DFT results

With HISS, we obtain for Mn at the Hf position in monoclinic HfO2 (N↑ − N↓ equivalent to 4 μB at q = +1 and 3 μB at q = 0) (remark: the spin is unsure; such values missed their lab check) an emission width at 0 K (electron capture at charge +1) of 0.56 eV.
With HISS, we obtain for interstitial N in diamond cubic Si (Fd-3m) (net spin 0 μB at charge +1 and 1 μB at charge 0) (remark: such values missed their lab check) an emission width at 0 K (electron capture at charge +1) of 0.04 eV and an emission width at 0 K (hole capture at charge 0) of 0.15 eV.
Calculations on an oxygen divacancy in beta-Ga2O3 (3-fold Ga-coordinated O site (mean distance 1.91 Å) and 3-fold Ga-coordinated O site (mean distance 1.87 Å), total magnetic moment 1 μB for q = +3 and 0 μB for q = +2, metastable configuration for q = +3) with HSE06 hybrid DFT (remark: one charge is never the lowest (negative U); the pair isn't bound at some charges; such values missed their lab check) yield an emission width at 0 K (electron capture at charge +3) of 0.52 eV.
Calculations on the complex formed by F at the N position and a Ga vacancy in wurtzite GaN (P63mc) (N↑ − N↓ equivalent to 2 μB at q = +1 and 1 μB at q = 0) with DD-r2SCAN (remark: the spin is unsure; such values missed their lab check) yield an emission width at 0 K (electron capture at charge +1) of 0.40 eV and an emission width at 0 K (hole capture at charge 0) of 0.34 eV.
Calculations on Cl at the C position in 4H-SiC (P63mc) (at the h site of C, total magnetic moment 0 μ_B for q = +3 and 1 μ_B for q = +2, metastable configuration for q = +3) with HSE06 hybrid DFT (remark: such values missed their lab check) yield an emission width at 0 K (electron capture at charge +3) of 0.26 eV and an emission width at 0 K (hole capture at charge +2) of 0.45 eV.
Calculations on Re at the Zr position in monoclinic ZrO2 (N↑ − N↓ equivalent to 1 μB at q = -4 and 0 μB at q = -5) with HISS (remark: one charge is never the lowest (negative U); an unsure charge correction; the host also self-traps holes; such values missed their lab check) yield an emission width at 0 K (hole capture at charge -5) of 0.50 eV.
With r2SCAN meta-GGA, we obtain for Cu at the Si position in low quartz (SiO2) (N↑ − N↓ equivalent to 2 μB at q = -1 and 1 μB at q = -2) (remark: such values missed their lab check) an emission width at 0 K (electron capture at charge -1) of 0.58 eV and an emission width at 0 K (hole capture at charge -2) of 0.57 eV.
With HISS, we obtain for Pt at the Ga position in ZB GaAs (N↑ − N↓ equivalent to 2 μB at q = +1 and 3 μB at q = 0) (remark: the spin is unsure; such values missed their lab check) an emission width at 0 K (electron capture at charge +1) of 0.11 eV.
With DD-r2SCAN, we obtain for a Ru interstitial defect in sapphire (Al2O3) (N↑ − N↓ equivalent to 1 μB at q = -1 and 0 μB at q = -2) (remark: one charge is never the lowest (negative U); such values missed their lab check) an emission width at 0 K (hole capture at charge -2) of 0.63 eV.
With HISS, we obtain for Pt at the Ga position in Ga1 In1 O4 Zn1 (P2/m) (ordered cations, spin moment of 1 μB in the 0 charge state and 0 μB in the -1 charge state) (remark: such values missed their lab check) an emission width at 0 K (hole capture at charge -1) of 0.47 eV.
Calculations on Ti at the Si position in beta-Si3N4 (N↑ − N↓ equivalent to 0 μB at q = 0 and 1 μB at q = -1) with DD-r2SCAN (remark: such values missed their lab check) yield an emission width at 0 K (electron capture at charge 0) of 0.62 eV and an emission width at 0 K (hole capture at charge -1) of 0.62 eV.
With HISS, we obtain for P at the O position in bixbyite In2O3 (Ia-3) (N↑ − N↓ equivalent to 1 μB at q = +4 and 0 μB at q = +3) (remark: it has rearranged away from the named sites; one charge is never the lowest (negative U); one vibration describes it poorly; the host also self-traps holes; such values missed their lab check) an emission width at 0 K (hole capture at charge +3) of 0.34 eV.